First-principles data

At the r²SCAN level, Rb5Co2O4 (P-1, No. 2) shows a paramagnetic Curie temperature θ_p of -343 K.